Calculated properties

Ti2ZrN3 [No. 71] by GGA-PBE -> volume 10.5 Å³/atom
Ga3AlZnCdO8 [No. 160] by LDA -> volume 10.5 Å³/atom